Calculated properties

Compound	Symmetry	Case	Method	Remark	Surface energy [J/m²]
orthorhombic iron aluminum germanide (Fe$_{14}$AlGe)	Cmmm	(111) facet	r²SCAN	-	2.25
cubic intermetallic MnAl$_{12}$	Im-3	(211) facet	r²SCAN	-	1.21
monoclinic zirconium tantalum carbide (ZrTa$_{5}$C$_{6}$)	C2/m	(10-1) facet	r²SCAN	-	1.73
tetragonal intermetallic ZnSnBi$_{2}$	I-42d	(116) facet	r2SCAN+rVV10	-	0.53
hexagonal magnesium nickel rhodium phosphide (MgNi$_{3}$Rh$_{3}$P$_{4}$)	P-6m2	(20-21) facet, non-spin-polarized	r²SCAN	-	1.26
orthorhombic intermetallic Dy$_{2}$Au$_{3}$Ga$_{5}$	Cmc2$_{1}$	(132) facet	r²SCAN	-	1.05
rhombohedral strontium ruthenium oxide (Sr$_{4}$RuO$_{6}$)	R-3c	(10-11) facet	r²SCAN	-	1.14
ZnGaPbSb3	Imm2	(116) surface	r2SCAN+rVV10	-	0.59
tetragonal TcZn8Si7Sb16	No. 82	(001) face	GGA-PBEsol	-	0.70
orthorhombic intermetallic Mn$_{2}$Fe$_{3}$Ga$_{3}$	Pmmm	(001) facet	r²SCAN	-	1.32
monoclinic calcium tantalum molybdenum oxide (Ca$_{2}$TaMoO$_{6}$)	P2$_{1}$/c	(001) facet	r2SCAN+U+rVV10	-	1.65
mitrofanovite Pt$_{3}$Te$_{4}$	-	(0001) facet	rev-vdW-DF2	-	0.33
triclinic sodium nickel oxide (Na$_{4}$Ni$_{5}$O$_{10}$)	P-1	(2-21) facet	r2SCAN+U+rVV10	-	0.78
antiperovskite CInSc$_{3}$	Pm-3m	(110) facet	r2SCAN+rVV10	-	2.06
rhombohedral intermetallic Pt$_{9}$Ag$_{17}$Sn	R3m	(10-17) facet	r²SCAN	-	1.20
trigonal calcium magnesium arsenide (CaMg$_{2}$As$_{2}$)	P-3m1	(20-21) facet	r2SCAN+rVV10	-	0.92
tetragonal Ag$_{7}$Ba$_{8}$F$_{8}$KTe$_{8}$	I-4m2	(114) facet	r2SCAN+rVV10	-	0.55
cubic RuSeTe	P2$_{1}$3	(110) facet	r2SCAN+rVV10	-	1.46
CdNiFe4O8	R3m	(01-12) surface	r2SCAN+U	may be polar	1.31
monoclinic Cu$_{2}$Ga$_{2}$Se$_{3}$Te	C2	(210) facet	r2SCAN+rVV10	-	0.58
tetragonal gadolinium palladium oxide (GdPd$_{2}$O$_{4}$)	I4$_{1}$/a	(101) facet	r²SCAN	-	1.50
Fe4Ir	I4/m	(121) surface	r²SCAN	-	2.54
orthorhombic potassium copper niobium selenide (K$_{2}$CuNbSe$_{4}$)	Fddd	(011) facet	r2SCAN+rVV10	-	0.23
hexagonal intermetallic HfTi$_{3}$	P6/mmm	(20-21) facet	r2SCAN+rVV10	-	2.18